Computed values

| compound | system | theory | remark | result |
|---|---|---|---|---|
| Al(Me-amd)Cl2 adsorbed on Al/Cu-terminated θ-CuAl2(101) | Me-amd: N,N'-dimethylacetamidinate | rev-vdW-DF2 | some starts fell apart, so it may be short-lived | Al-N bond length within the adsorbate 1.93 Å; longest Al-Cl bond length within the adsorbate 2.31 Å |
| Al(dmap)Cl2 adsorbed on Al-terminated NiAl(100) | dmap: 1-dimethylamino-2-propoxide | rev-vdW-DF2 | - | Al-N bond length within the adsorbate 2.06 Å; longest C-N bond length within the adsorbate 1.49 Å; longest Al-Cl bond length within the adsorbate 2.46 Å |